- gas-phase reaction [YMe3]2 → 2 YMe3: a collision-limit estimate on ωB97M(2)//PBE0-D3(BJ) (remark: not checked against measurements) log₁₀ of the upper-bound high-pressure-limit rate coefficient in s⁻¹ at 200 °C -5.2, log₁₀ of the upper-bound high-pressure-limit rate coefficient in s⁻¹ at 300 °C -0.8, log₁₀ of the upper-bound high-pressure-limit rate coefficient in s⁻¹ at 400 °C 2.2
- gas-phase reaction GaCl2(Me-amd) → GaCl2 + Me-amd, Me-amd: N,N'-dimethylacetamidinato: a collision-limit estimate on ωB97M-V//PBE0-D3(BJ) (remark: not checked against measurements) log₁₀ of the upper-bound high-pressure-limit rate coefficient in s⁻¹ at 200 °C -24.1, log₁₀ of the upper-bound high-pressure-limit rate coefficient in s⁻¹ at 300 °C -16.3, log₁₀ of the upper-bound high-pressure-limit rate coefficient in s⁻¹ at 400 °C -10.9
- gas-phase reaction Sn(C5Me5)2 → Sn(C5Me5) + C5Me5: a collision-limit estimate on PBE0-D3(BJ) (remark: not checked against measurements) log₁₀ of the upper-bound high-pressure-limit rate coefficient in s⁻¹ at 200 °C -5.6, log₁₀ of the upper-bound high-pressure-limit rate coefficient in s⁻¹ at 300 °C -1.1, log₁₀ of the upper-bound high-pressure-limit rate coefficient in s⁻¹ at 400 °C 2.0
- gas-phase reaction Pd(PF3)3 → Pd(PF3)2 + PF3: a collision-limit estimate on CCSD(T)//PBE0-D3(BJ) (remark: not checked against measurements) log₁₀ of the upper-bound high-pressure-limit rate coefficient in s⁻¹ at 200 °C 8.2, log₁₀ of the upper-bound high-pressure-limit rate coefficient in s⁻¹ at 300 °C 10.1, log₁₀ of the upper-bound high-pressure-limit rate coefficient in s⁻¹ at 400 °C 11.4
- gas-phase reaction Ga(OAc)3 → Ga(OAc)2 + OAc: a collision-limit estimate on ωB97M(2)//PBE0-D3(BJ) (remark: not checked against measurements) log₁₀ of the upper-bound high-pressure-limit rate coefficient in s⁻¹ at 200 °C -29.3, log₁₀ of the upper-bound high-pressure-limit rate coefficient in s⁻¹ at 300 °C -20.6, log₁₀ of the upper-bound high-pressure-limit rate coefficient in s⁻¹ at 400 °C -14.5
- gas-phase reaction Ti(OMe)3(OiPr) → Ti(OMe)3 + OiPr: a collision-limit estimate on PBE0-D3(BJ) (remark: not checked against measurements) log₁₀ of the upper-bound high-pressure-limit rate coefficient in s⁻¹ at 200 °C -22.3, log₁₀ of the upper-bound high-pressure-limit rate coefficient in s⁻¹ at 300 °C -14.8, log₁₀ of the upper-bound high-pressure-limit rate coefficient in s⁻¹ at 400 °C -9.6
- gas-phase reaction TaCpCl4 → TaCpCl3 + Cl: a collision-limit estimate on ωB97M-V//PBE0-D3(BJ) (remark: not checked against measurements) log₁₀ of the upper-bound high-pressure-limit rate coefficient in s⁻¹ at 200 °C -18.0, log₁₀ of the upper-bound high-pressure-limit rate coefficient in s⁻¹ at 300 °C -11.9, log₁₀ of the upper-bound high-pressure-limit rate coefficient in s⁻¹ at 400 °C -7.6
- gas-phase reaction TiCpI3 → TiCpI2 + I: a collision-limit estimate on PBE0-D3(BJ) (remark: not checked against measurements) log₁₀ of the upper-bound high-pressure-limit rate coefficient in s⁻¹ at 200 °C -5.8, log₁₀ of the upper-bound high-pressure-limit rate coefficient in s⁻¹ at 300 °C -1.9, log₁₀ of the upper-bound high-pressure-limit rate coefficient in s⁻¹ at 400 °C 0.9
- gas-phase reaction [ZnMe(OEt)]2 → 2 ZnMe(OEt): a collision-limit estimate on PBE0-D3(BJ) (remark: not checked against measurements) log₁₀ of the upper-bound high-pressure-limit rate coefficient in s⁻¹ at 200 °C 2.4, log₁₀ of the upper-bound high-pressure-limit rate coefficient in s⁻¹ at 300 °C 5.3, log₁₀ of the upper-bound high-pressure-limit rate coefficient in s⁻¹ at 400 °C 7.3
- the gas-phase reaction Zn(C5Me5)2 → Zn(C5Me5) + C5Me5: a collision-limit estimate on PBE0-D3(BJ) (remark: not checked against measurements) log₁₀ of the upper-bound high-pressure-limit rate coefficient in s⁻¹ at 200 °C -5.0, log₁₀ of the upper-bound high-pressure-limit rate coefficient in s⁻¹ at 300 °C -0.7, log₁₀ of the upper-bound high-pressure-limit rate coefficient in s⁻¹ at 400 °C 2.3
- gas-phase reaction Mn(Me-amd)2 → Mn(Me-amd) + Me-amd, Me-amd: N,N'-dimethylacetamidinato: a collision-limit estimate on r2SCAN-D4//PBE0-D3(BJ) (remark: not checked against measurements) log₁₀ of the upper-bound high-pressure-limit rate coefficient in s⁻¹ at 200 °C -19.0, log₁₀ of the upper-bound high-pressure-limit rate coefficient in s⁻¹ at 300 °C -12.1, log₁₀ of the upper-bound high-pressure-limit rate coefficient in s⁻¹ at 400 °C -7.3
- gas-phase reaction Ti(NEtMe)(OMe)3 → Ti(OMe)3 + NEtMe: a collision-limit estimate on ωB97M(2)//PBE0-D3(BJ) (remark: not checked against measurements) log₁₀ of the upper-bound high-pressure-limit rate coefficient in s⁻¹ at 200 °C -12.3, log₁₀ of the upper-bound high-pressure-limit rate coefficient in s⁻¹ at 300 °C -6.6, log₁₀ of the upper-bound high-pressure-limit rate coefficient in s⁻¹ at 400 °C -2.6